carbon-doped oxide (SiCOH) with one CH3 per Si (amorphous Si22C22O33H66 model), one N2 molecule, at one cell's bottleneck, centred 1.95 Å from the nearest atom of the undisturbed glass, closest contact N to H 2.54 Å / rev-vdW-DF2 on r²SCAN+rVV10 geometries (remark: not checked against measurements; the glass is a bond-switching model; the top is approximate, as no saddle converged) / barrier to permeation (highest point of the easiest path through the glass, relative to the free gas) 0.15 eV / barrier to diffusion (highest point of the easiest path through the glass, relative to the lowest site) 0.33 eV